Calculated properties

| crystal | symmetry | case | functional | result |
|---|---|---|---|---|
| cadmium tin phosphide chalcopyrite | - | temperature: 600, bands: hse06, doping: 21 | Boltzmann transport at a constant relaxation time (r²SCAN's bands fitted to HSE06's, with spin-orbit coupling) | peak thermoelectric power factor (PF) for electrons at 600 K with a constant relaxation time of 10 fs 3.1 μW/(cm K²); best-axis power factor S²σ at optimal electron doping at 600 K for a relaxation time of 10 fs 3.2 μW/(cm K²); peak σS² along the most favorable axis relative to σS² along the least favorable axis at equal n-type doping (600 K) 1.0; S (p-type, 10²¹ cm⁻³, 600 K, constant τ) 88 μV/K; conductivity mass for p-type doping of 10²¹ cm⁻³ at 600 K 0.60 m₀; N_v*K* at 600 K for a hole density of 10²¹ cm⁻³ 4.2 |
| Cd4ZnS5 | R3m | - | Boltzmann transport at a constant relaxation time (r²SCAN's bands fitted to HSE06's, with spin-orbit coupling) | peak thermoelectric power factor (PF) for electrons at 600 K with a constant relaxation time of 10 fs 4.6 μW/(cm K²); best-axis power factor S²σ at optimal electron doping at 600 K for a relaxation time of 10 fs 4.8 μW/(cm K²); power factor S²σ at optimal hole doping at 600 K for a relaxation time of 10 fs 27.5 μW/(cm K²); p-type PF_max (best axis, 600 K, τ = 10 fs) 32.5 μW/(cm K²); conductivity mass for p-type doping of 10²¹ cm⁻³ at 600 K 1.42 m₀; S (p-type, 10²¹ cm⁻³, 600 K, constant τ) 117.6 μV/K |
| rutile stannic oxide | - | - | Boltzmann transport at a constant relaxation time (r²SCAN's bands fitted to HSE06's, with spin-orbit coupling) | peak thermoelectric power factor (PF) for electrons at 600 K with a constant relaxation time of 10 fs 5.5 μW/(cm K²); best-axis power factor S²σ at optimal electron doping at 600 K for a relaxation time of 10 fs 6.3 μW/(cm K²); power factor S²σ at optimal hole doping at 600 K for a relaxation time of 10 fs 13.9 μW/(cm K²); p-type PF_max (best axis, 600 K, τ = 10 fs) 15.4 μW/(cm K²); conductivity mass for p-type doping of 10²¹ cm⁻³ at 600 K 2.17 m₀; S (p-type, 10²¹ cm⁻³, 600 K, constant τ) 103 μV/K |
| rocksalt cadmium sulphide | - | temperature: 600, bands: hse06, doping: 21 | Boltzmann transport at a constant relaxation time (r²SCAN's bands fitted to HSE06's, with spin-orbit coupling) | peak thermoelectric power factor (PF) for electrons at 600 K with a constant relaxation time of 10 fs 17.8 μW/(cm K²); best-axis power factor S²σ at optimal electron doping at 600 K for a relaxation time of 10 fs 17.8 μW/(cm K²); peak σS² along the most favorable axis relative to σS² along the least favorable axis at equal n-type doping (600 K) 1.0; S (p-type, 10²¹ cm⁻³, 600 K, constant τ) 205 μV/K; conductivity mass for p-type doping of 10²¹ cm⁻³ at 600 K 0.52 m₀; N_v*K* at 600 K for a hole density of 10²¹ cm⁻³ 29.9 |
| TiAg₂Cs₂S₄ | P4₂/mcm | - | Boltzmann transport at a constant relaxation time (r²SCAN's bands fitted to HSE06's, with spin-orbit coupling) | peak thermoelectric power factor (PF) for electrons at 600 K with a constant relaxation time of 10 fs 8.8 μW/(cm K²); best-axis power factor S²σ at optimal electron doping at 600 K for a relaxation time of 10 fs 9.3 μW/(cm K²); power factor S²σ at optimal hole doping at 600 K for a relaxation time of 10 fs 12.9 μW/(cm K²); p-type PF_max (best axis, 600 K, τ = 10 fs) 18.8 μW/(cm K²); conductivity mass for n-type doping of 10²¹ cm⁻³ at 600 K 1.90 m₀; thermopower at 600 K for electron doping of 10²¹ cm⁻³ within the constant scattering time approximation -37.1 μV/K |